Calculated properties

Sr2MgBi2 (space group No. 36); PBEsol; transverse speed of sound in a polycrystal 1.696 km/s; elastic Debye temperature 172.1 K
AuCuIn2Te4 (space group No. 5); PET-OMat-S (machine-learned potential); volume 32.8 Å³/atom
La2C2N4ClF (space group No. 6); r2SCAN; bulk modulus 81 GPa
Zr4C2N (space group No. 65); PET-OMAD-S (machine-learned potential); energy of mixing from Zr4N3 and Zr4C3 in the Cmmm structure 1.078 meV/atom
Ba2Rh5Ge4 (space group No. 69), neutral rhodium-on-germanium antisite (RhGe), periodic cell with 33 atoms; revTPSS; density of states within about 0.4 eV of the Fermi level 0.446 states/eV per atom
Ti5VC3N3 (space group No. 6), chlorine on the nitrogen site (Cl_N) (next to 5 Ti and 1 V), 1 of 6 replaced; HSE06; density of states within about 0.4 eV of the Fermi level 0.259 states/eV per atom
HgInPSe (space group No. 160), (11-20) face, film thickness 6.3 Å; PBEsol; theoretical smallest direct gap 1.042 eV
LaPdSn (space group P31m); HSE06; density of states within about 0.4 eV of the Fermi level 0.275 states/eV per atom
GaAlSe3 (space group No. 36); rev-vdW-DF2; bulk modulus 35 GPa
Ba3Sr2Pd (space group No. 71); SevenNet-l3i5 (machine-learned potential); shear modulus (Hill average) 8.75 GPa; Young's modulus (Hill average) 23.65 GPa; Poisson's ratio (Hill average) 0.351
MgMnGe (space group No. 129), (100) face, film thickness 7.7 Å; r2SCAN; density of states within about 0.2 eV of the Fermi level 0.606 states/eV per atom; spin polarisation near the Fermi level -24.33 %; largest spin moment on one atom 3.521 μB
ScZn2 (space group No. 189), neutral zinc vacancy (VZn) (next to 6 Sc and 3 Zn), periodic cell with 27 atoms; r2SCAN; mean outward shift of the defect site's first shell of neighbours -0.042 Å; largest shift of a host atom 0.109 Å
NaLaFeWO6 (space group P21), Lu substituting for La, 1 in 4; HSE06; net spin moment of the cell 16 μB; largest spin moment on one atom 3.579 μB
MgV2O4 (space group No. 160), gold on the magnesium site (Au_Mg) (4-fold site), 1 of 4 replaced; r2SCAN+rVV10; substitution energy 6.46 eV
Ca2IrSi (space group No. 160), neutral calcium vacancy (VCa) (site 2 of 2), relative to the pure elements, supercell of 28 atoms; SevenNet-0 (machine-learned potential); defect formation energy 1.94 eV
Sc2GeTe (space group No. 160), (11-20) face, film thickness 7.9 Å; PBEsol; density of states within about 0.2 eV of the Fermi level 0.386 states/eV per atom
Hf3Pd4Ge2Si2 (space group No. 12), tantalum on the hafnium site (TaHf) (13-fold site), 1 of 9 replaced; r2SCAN+SOC (remark: doubtful: it includes the strain energy of another functional's geometry); substitution energy 1.70 eV
elpasolite K2LiAlH6, neutral potassium vacancy (VK), relative to the pure elements, supercell of 40 atoms; r2SCAN; defect formation energy 3.58 eV
Fr2BiF6 (space group No. 164), (10-11) face, film thickness 7.6 Å; r2SCAN; work function 6.14 eV
Ta5VN10 (space group No. 38); HSE06 (remark: doubtful: it includes the strain energy of another functional's geometry); energy of mixing from Ta3N5 and V3N5 in the Cmcm structure 43.92 meV/atom
Ta2Re5 (space group C2/m); r2SCAN; density 19.71 g/cm³; mean distance to the nearest neighbour 2.690 Å; lattice constant a 9.487 Å; lattice constant b 4.417 Å; lattice constant c 5.224 Å; β of the conventional cell 95.48 °
La2Pt4CuSi3 (space group C222), As substituting for Si (5-fold site), 1 in 9; N12; density of states within about 0.4 eV of the Fermi level 0.533 states/eV per atom
BaZnGa (space group No. 62), neutral zinc vacancy (VZn), relative to the pure elements, supercell of 24 atoms; PET-OMAD-S (machine-learned potential); defect formation energy 0.85 eV
KAlS2 (space group No. 15), (001) face, film thickness 5.1 Å; r2SCAN (remark: doubtful: the cells may differ in a second way, such as a distortion that only some of them made, so their differences needn't come from the stated change); ionization energy 5.22 eV
Ba3CrN3 (space group P63/m), C substituting for N, 1 in 12; HSE06; density of states within about 0.4 eV of the Fermi level 0.065 states/eV per atom; spin polarisation near the Fermi level -11.03 %; net spin moment of the cell 0.997 μB; largest spin moment on one atom 0.029 μB
Sc6As2S (space group No. 12); SevenNet-l3i5 (machine-learned potential); bulk modulus 75 GPa
Ta2WN3 (space group No. 187), neutral nitrogen vacancy (VN) (next to 6 Ta), relative to the pure elements, supercell of 24 atoms; PBEsol; defect formation energy 3.98 eV
Hg2ZnS3 (space group Cmc21), (010) surface, 3.5 Å film; rMS-RPBEl; electron affinity 3.85 eV
MgScCrS4 (space group No. 74), neutral scandium-on-magnesium antisite (ScMg), periodic cell with 28 atoms; optB88-vdW; net spin moment of the cell 12.9 μB; largest spin moment on one atom 3.194 μB
Pb3S2Se (space group No. 11), (100) face, film thickness 14.6 Å; PET-MAD-S 1.6 (machine-learned potential); surface energy 0.36 J/m2
Ta2WMo6 (space group C2/m), (100) surface, 12.2 Å film; r2SCAN+SOC; density of states within about 0.2 eV of the Fermi level 0.614 states/eV per atom
Ag2Cu7 (space group No. 71), (001) face, film thickness 12.5 Å; PBEsol (remark: doubtful); density of states within about 0.2 eV of the Fermi level 0.334 states/eV per atom